DFT results

At the binary-encounter-Bethe (BEB) theory on Hartree-Fock orbitals with an ωB97M-V threshold level, gaseous MnI (name: manganese monoiodide) (remark: not checked against measurements; Hartree-Fock's electronic state may differ from DFT's) shows a 50 eV total electron ionisation (EI) cross-section of 9.66 Å², a 70 eV total electron ionisation (EI) cross-section of 9.37 Å², a 100 eV total electron ionisation (EI) cross-section of 8.56 Å², a 200 eV total electron ionisation (EI) cross-section of 6.38 Å², a 500 eV total electron ionisation (EI) cross-section of 3.67 Å² and a 1000 eV total electron ionisation (EI) cross-section of 2.23 Å².
At the RPBE on rescaled r²SCAN geometries level, a suspended (110)-oriented film, 1.84 nm in thickness, of CuAl2 (I4/mcm, no. 140) (ordered oxygen adsorption at 4.9 atoms/nm² on the upper face of a slab of 17 atomic planes, each side ending in Al initially 1.35 Å from the Al plane beneath) shows a density of states at the Fermi energy per conductor atom of 0.354 states/(eV atom).
At the HSE06 hybrid DFT level, polar orthorhombic (Pca21) Hf0.5Zr0.5O2 with Er on 18.8% of the cation sites and compensating vacancies on 4.69% of the O sites (zero external stress, one Hf13Zr13Er6O61 SQS supercell, one domain, index 1 for the long axis and 3 for the polar axis, pointing along P relative to fluorite) (remark: not checked against measurements; the polar phase is strongly distorted; a more distorted form of the stress-free polar phase is lower; functionals disagree widely) shows a piezoelectric strain constant d33 of -0.8 pm/V and a substrate-clamped piezoelectric response d33,f along c of -1.32 pm/V.
At the harmonic transition-state theory on rev-vdW-DF2 level, the reaction CH2CHCHCH2O* → CH2CHCHCHO* + H* on Rh(211) (remark: this method missed its lab check on barriers) shows a log10 of the rate constant of the forward reaction in s⁻¹ at 200 °C of 9.7, a log10 of the rate constant of the forward reaction in s⁻¹ at 300 °C of 10.3, a log10 of the rate constant of the forward reaction in s⁻¹ at 400 °C of 10.7 and a lg(k_rev/s⁻¹) at 300 °C, site-normalised, unit coverages of 1.8.
According to HSE06 hybrid DFT, a •N≡Al3 center near the interface of Al2O3 on Al0.25Ga0.75N(0001) (1.1 Å into the Al0.25Ga0.75N from interface 2, the N face, (000-1), of Al0.25Ga0.75N against Al2O3, total charge 0, reaction: N• + H2 → N-H + H) (remark: one path at one site in one model; the H2 is bound to the site; the released atom ends up bonded, not free; not checked against measurements) has an energy change from the isolated neutral dangling bond and gaseous H2 to the final state of -0.15 eV and a total-energy change from separated reactants to separated products of -0.29 eV.
According to r2SCAN meta-GGA, the Σ3 (441)/(225)[1-10] asymmetric tilt grain boundary in bcc Mo (remark: not checked against measurements) has a separation work of 4.75 J/m2.
At the r2SCAN meta-GGA level, a suspended (001)-oriented film, 0.59 nm in thickness, of NbAs (I4_1md, no. 109) (thickness: 4 atomic layers, termination: asymmetric (Nb on top), adsorbate: Cl (ordered, top side only), coverage: 8.3 atoms/nm²) shows a relaxed interlayer distance between layers 1 and 2 from the top of 1.025 Å, a relaxed interlayer distance between layers 2 and 3 from the top of 1.951 Å and a relaxed interlayer distance between layers 3 and 4 from the top of 1.032 Å.
At the HSE06 hybrid DFT level, polar orthorhombic (Pca21) HfO2 with Pb on 6.25% of the cation sites and compensating vacancies on 3.12% of the O sites (zero stress, one Hf30Pb2O62 special quasirandom structure (SQS)) (remark: not checked against measurements) shows a theoretical bandgap (counting any defect levels) of 4.0 eV.
According to RPBE//rev-vdW-DF2, the surface reaction AlH3Cl_ads → AlH2Cl_ads + H_ads on CoAl(110), Al/Co termination (remark: the barrier may be too low, as DFT didn't follow the whole path) has an activation barrier relative to the adsorbed reactant of 0.04 eV.
According to r2SCAN meta-GGA, an Ir-for-Ga substitution (IrGa) in zinc-blende GaAs has a minimum Ir–As interatomic distance in charge state -1 of 2.38 Å and a magnitude of the Ir displacement from its lattice site for defect charge -1 of 0.16 Å.
At the transition-state theory on HSE06-D3(BJ)//r²SCAN+rVV10 with a ωB97M-V cluster correction level, the etch step Cl2(g) → Cl (on the site's neighbour Si) + Cl (on the site's own Si), with the surface's Si-Si (the named bond) parted (the first reaction of Cl2 near the Si-Si dimer bond of (*O)(*Si)(*SiCl)SiCl; O inserted in one of its back bonds) on chlorine-passivated Si(100)-2×1 surface with one chlorine atom on each dimer atom (A_cell = 1.18 nm²) (remark: r2SCAN+rVV10 missed its lab check on barriers; another bond may react more easily) shows a log10 reaction rate (s⁻¹ per free site, from gas, 1 Torr, 25 °C) of -12.3, a log10 reaction rate (s⁻¹ per free site, from gas, 1 Torr, 250 °C) of -5.9, a log10 reaction rate (s⁻¹ per free site, from gas, 1 Torr, 600 °C) of -2.4, a log10 k (k in s⁻¹, reaction from the adsorbed state, 25 °C) of -5.2 and a log10 k (k in s⁻¹, reaction from the adsorbed state, 250 °C) of 2.1.
According to CCSD(T)//ωB97X-D3(BJ), gas-phase Br⁺ formation via e⁻ + GeBr → Ge + Br⁺ + 2e⁻ (remark: not checked against measurements; an atom's spin-orbit lowering may be too small) has a thermochemical threshold Eth(0 K) of 15.09 eV.
At the ωB97M(2) with measured sublimation enthalpies and rev-vdW-DF2's formation energy of the solid level, the reaction 4/3 Al(C2H5)3(g) + NiCp(NO)(g) → NiAl(s) + 1/3 AlCp(g) + 2/3 CpH(g) + 4 C2H4(g) + 5/3 H2(g) + NO(g) (remark: the same calculation in ωB97M-V missed its lab check) shows a ΔH_rxn(298 K) of 3.50 eV.
According to PBEsol ΔSCF on r²SCAN+rVV10 geometries, a Cl atom (in Cl5Si2; bonded to Si; one of 4 alike) of reacted Si2Cl6 (split into Cl5Si2 (on O and Zn) and Cl (on Ga)) on bare amorphous InGaZnO4 (coverage 0.86 per nm²) (remark: not checked against measurements; one small patch, and a learned potential made the glass; other products may be lower) has a Cl 2p3/2 binding energy shift relative to Cl bonded to Si in gas-phase Si2Cl6 of -0.87 eV.
At the DFT (PBEsol) level, LaCoAl4 (Pmma, no. 51) (crystal structure from r²SCAN, cell edges b, c, a in order of increasing length) shows an average Fermi velocity of 3.45 ×10⁵ m/s.
At the r²SCAN+rVV10 level, zinc blende Al0.67Sc0.33N doped with 4.17% Gd on the cation sites (zero stress, one Al30Sc16Gd2N48 special quasirandom structure (SQS)) (remark: not checked against measurements) shows a unit-cell parameter a of 4.570 Å.